Cd4S2SeTe (P3m1) (sheared by +2.4% between the [0001] and [1-100] axes) was studied in r2SCAN+rVV10, where its calculated band gap equals 0.31 eV.